Simulation summary

crystal; case; method; remark; result
thermal atomic layer deposition of rhodium on Rh(111) from dicarbonyl(ethylcyclopentadienyl)rhodium with H2O2 as the co-reactant; doses: 10 Pa for 2 s then 100 Pa for 10 s, with 5 s purges; a mean-field microkinetic model on r²SCAN+rVV10//rev-vdW-DF2 (worse than guessing on published processes); "this model missed its lab check; the model has no sink for the precursor's carbon, so any that stays limits growth; the slab's lower magnetic state isn't used; no growth of Rh, with solid C favoured; that may be false, as this functional puts deposition too far uphill"; net areal density of Rh atoms added per cycle at 100 °C 0.00 atoms/nm²
plasma-free, thermal ALD of MnP-type RhSi on its own Si-terminated (011) face (indexed with b < a < c), dosing RhF6, next SiHCl3 and finally H2; doses: 10 Pa for 2 s then 100 Pa for 10 s then 100 Pa for 10 s, with 5 s purges; a mean-field microkinetic model on r²SCAN+rVV10//rev-vdW-DF2 (worse than guessing on published processes); "this model missed its lab check; saturation is unsure, as dense layers rebuild the surface; self-limited growth, off the film's composition; not yet steady"; "net areal density of Rh atoms added per cycle at 100 °C 0.24 atoms/nm²; net areal density of Si atoms added per cycle at 100 °C 0.00 atoms/nm²"